Hf2TaNbV8 (R3m); GGA-PBE; mixing energy relative to HfTaV₄ and HfNbV₄ in the R3̄m structure 0.454 meV per atom
Te-I, (0001) surface plane, slab thickness = 10.0 Å; GGA-PBE; film thickness measured between the outermost atomic centers 7.129 Å
Hg2SSe (P3m1), (11-20) surface, 8.5 Å film; PET-OMAD-S (machine-learned potential); surface energy 0.16 J/m²
Co3Ge2S2 (R-3m); GGA-PBEsol; DOS near E_F (about ±0.4 eV) 0.560 states/eV per atom; spin polarization ratio near the Fermi energy 6.68 %; maximum local spin moment 0.143 μ_B
TiGeO4 (Cmmm), neutral O vacancy (next to 1 Ge and 2 Ti), 24-atom cell, from the pure elements; LDA (remark: doubtful: it includes the strain energy of another functional's geometry); formation enthalpy 4.91 eV
SrCaMg₄ (P6₃mc); GGA-PBEsol; density ρ 2.146 g cm⁻³; mean nearest-neighbor separation 3.272 Å; lattice parameter a 6.335 Å; cell length c 10.02 Å; average nearest-neighbor distance around Ca (CN = 16) 3.714 Å; average nearest-neighbor distance around Sr (CN = 16) 3.714 Å
InGaS2 (R3m), sheet, 1 layer; GGA-PBEsol (remark: doubtful); electron affinity 4.59 eV
In₃Ga₂As₃Sb₂ (R3m), (112̄0) surface plane, slab thickness = 8.6 Å; HSE06; IP 5.13 eV
L12 Ni₃Pd; GGA-PBEsol; bulk modulus B_0 219 GPa
NbWAl₆ (P4/mmm); GGA-PBEsol; bulk modulus B_0 143 GPa
TiCrC₂ (R3̄m), C-site N (N_{C}), on 1 of 14 sublattice sites; GGA-PBE (remark: doubtful: the cells may be in different spin or electronic states, so their differences needn't come from the stated change); total magnetization of the cell 1.241 μ_B
AlCu, film with its surfaces parallel to the (001) planes, ~13 Å thick, indexed on the ordered crystal's axes; LDA; work function Φ 4.69 eV
Ga2AlAs3 (P3m1), neutral Al vacancy (site 1 of 2), 36-atom cell, from the pure elements; GGA-PBE (remark: doubtful); formation enthalpy 3.71 eV
Cd₃Hg₃Be₂Zn₄S₁₂ (Cm); GGA-PBE; V/N 22.1 A^3/atom
Si3C (P3m1), (11-20) surface, 5.1 Å film; Tersoff (force field); surface energy 1.07 J/m²
WSiC₂ (P3m1), neutral vacant W site (Va_{W}) (site 2 of 2), cell size N_atoms = 32; AM05; DOS near E_F (about ±0.4 eV) 0.302 states/eV per atom